DFT results

GLLB-SC run on PbHfO3 (Amm2), +2.4% biaxial strain in the (100) plane finished: conduction-band effective mass = 0.40 mₑ